Task: estimate the r2SCAN result for orthorhombic Eu2TiO5.
Answer: bulk modulus 136 GPa

Task: estimate the r2SCAN result for MgPd2Cu [Fm-3m, No. 225].
Answer: bulk modulus 137 GPa

Q: What does r²SCAN+U give for TiV(PO4)2 [P1]?
A: The bulk modulus is 142 GPa.

Task: estimate the r²SCAN+rVV10 result for CsSmGeS4 [P212121, No. 19].
Answer: bulk modulus 26 GPa

Task: estimate the r2SCAN result for Y5Mg4Ru4 [I4/m, No. 87].
Answer: bulk modulus 80 GPa

Task: estimate the r2SCAN result for Y2GeMoO8 [I-4].
Answer: bulk modulus 155 GPa

Task: estimate the r2SCAN result for CdSO4·H2O [P21/c, No. 14].
Answer: bulk modulus 41 GPa

Task: estimate the r2SCAN result for La3AgSn3 [C2/m, No. 12].
Answer: bulk modulus 60 GPa

Q: What does r2SCAN give for CrPd9Au2 [P4/mmm, No. 123]?
A: The bulk modulus is 174 GPa.

Q: What does r²SCAN+U give for K3Ba2UO6 [C2/m, No. 12]?
A: The bulk modulus is 56 GPa.

Task: estimate the r2SCAN result for V2CuAu [P4mm, No. 99].
Answer: bulk modulus 144 GPa

Q: What does r2SCAN give for Rb3TeO4F [P-43m, No. 215]?
A: The bulk modulus is 28 GPa.